| Compound | Symmetry | Theory | Remark | Mixing energy relative to GeSc2Te4 and GeSc2S4 in the I-4m2 structure [meV atom⁻¹] |
|---|---|---|---|---|
| orthorhombic GeSc2TeS3 | No. 44 | DFT-LDA | doubtful: the cell and its end members may not have kept one structure | 95.59 |